Calculated properties

1. trigonal YGa4ScN6 in P3m1: DD-PBE0 calculated lowest direct band-gap energy E_dir 3.125 eV
2. trigonal LiLaAg2P2 in P-3m1: PBEsol formation energy from the elements -0.76 eV/atom
3. monoclinic Cd3Zn2STe4 in Cm, under biaxial strain of -3.6% in the (010) plane: PBEsol average volume per atom 28.3 A^3/atom
4. tetragonal Hf2Ni in I4/mcm: PBEsol (remark: without LO-TO splitting) highest phonon wavenumber at q = 0 (without LO–TO splitting) 225 cm-1
5. cubic Be4SO3 in P-43m: r2SCAN+D4 formation energy from the elements -2.30 eV/atom
6. Sc3Ru2Al in P4/mmm: rSCAN (remark: doubtful: it includes the strain energy of another functional's geometry) formation energy from the elements -0.64 eV/atom
7. tetragonal BeZn2CdSe4 in P-42m: HSE06 calculated VBM–CBM gap 2.46 eV
8. rhombohedral Sn2GeSi2 in R-3m, under biaxial strain of +0.8% in the (0001) plane: r2SCAN N(E) within ~0.2 eV of EF 0.080 states/eV per atom, E(ε) − E(0) 1.286 meV per atom, ⟨σ∥⟩ (tension positive) 1.048 GPa
9. orthorhombic ScIrGa2 in Cmcm, 3 GPa: PBEsol N(E) within ~0.2 eV of EF 0.588 states/eV per atom
10. Ga2Sb2TeS3Se2 in P1, on the lattice of Ga2Al2TeS3Se2: HISS calculated lowest direct band-gap energy E_dir 1.143 eV
11. Ti2Mo2Se5Te3 in P3m1: optB88-vdW N(E) within ~0.4 eV of EF 0.400 states/eV per atom
12. tetragonal SrZrAg2 in P4/mmm: PBEsol elastic stiffness c13 48.60 GPa, elastic stiffness c33 108.5 GPa, elastic stiffness c44 28.61 GPa, direction-averaged Drude plasma frequency 3.673 eV, bare in-plane plasma frequency ωp,ab 4.184 eV, bare c-axis plasma frequency ωp,c 2.337 eV
13. tetragonal ZrCo3Al2 in P4/mmm: r2SCAN lowest ω_opt(Γ) (< 0 if imaginary) 123.5 cm-1
14. cubic AuCu7 in Fm-3m: r2SCAN density ρ 10.81 g/cc, mean nearest-neighbour distance 2.593 Å, a 7.333 Å, avg. NN distance at the Au site (12 neighbors) 2.593 Å
15. AgCd2GaSe4 in I-42m: r2SCAN (remark: without LO-TO splitting) highest phonon wavenumber at q = 0 (without LO–TO splitting) 238 cm-1
16. monoclinic Sr2Ni2Ru2Si3Ge in C2, under biaxial strain of -1.5% in the (001) plane: HSE12s+SOC average volume per atom 17.0 A^3/atom